DFT results

With PBE0-D3(BJ)//ωB97X-D3(BJ), we obtain for the gas-phase dissociative electron attachment e⁻ + RuMe → Ru + CH3⁻ (remark: not checked against measurements; an atom's spin-orbit lowering may be too small) a thermodynamic threshold (T = 0 K) of 2.30 eV.